Simulation summary

In4Ga4Se7Te [Pm] was studied in HSE06+D3(BJ) (remark: doubtful: it includes the strain energy of another functional's geometry), where its energy of formation equals -0.57 eV per atom.
Within HSEsol, a Zn-on-Al substitution (ZnAl) in SrTaIr2Al [I-4m2] (1 of 5 replaced) is found to have a density of states within about 0.4 eV of the Fermi level of 0.517 states/eV per atom.
Within DFT (r2SCAN), La2WMoC3 [Cm] is found to have a density of states within about 0.4 eV of the Fermi level of 0.458 states/eV per atom.
The (100) surface of HfTi2Ga2 [P4/mbm] (3.6 Å film) was studied in DFT (r2SCAN), where its work function equals 4.15 eV.
Within DFT (r2SCAN), the (1 1 0) surface plane of CuAuSn [F-43m] (6.4 Å thick layer) is found to have a work function of 4.49 eV.
Within sX-LDA, a neutral Se self-interstitial (Se_i) in Mo4SSe6Te [P3m1] (48-atom supercell) (remark: doubtful: the cells may differ in a second way, such as a distortion that only some of them made, so their differences needn't come from the stated change) is found to have a calculated widest gap near the Fermi level of 0.220 eV and a calculated gap between filled and empty levels of 0.220 eV.
The (0 1 0) surface plane of Ba6PtAs2 [C2/m] (9.2 Å thick layer) was studied in DFT (LDA), where its work function equals 2.50 eV.
A neutral S-on-Nb antisite defect (SNb) (13-fold site) in Nb5S2 [P-1] (28-atom supercell) was studied in DFT-PBEsol, where its density of states within about 0.4 eV of the Fermi level equals 0.695 states/eV per atom.
Within hybrid DFT (HSE06), a vanadium-on-Y substitution in YB4 [P4/mbm] (1 of 8 replaced) is found to have a substitution energy of 3.45 eV.
The (0 0 1) surface plane of Mg3PdZn [C2/m] (11.3 Å thick layer) was studied in HSEsol, where its work function equals 3.68 eV.
Within DFT (r2SCAN), Pb substituting for Cu in AgCuCdSiTe4 [I-4] (12.5% Pb) is found to have a lattice constant a of 6.306 Å, a lattice constant c of 12.25 Å, a mean distance from the doped site to its 4 nearest neighbours of 3.071 Å and a change in volume per atom of 2.576 %.
Within HSEsol+SOC, the (001) surface of NiGe [P4/nmm] (9.6 Å film) (remark: doubtful) is found to have a density of states within about 0.2 eV of the Fermi level of 0.446 states/eV per atom.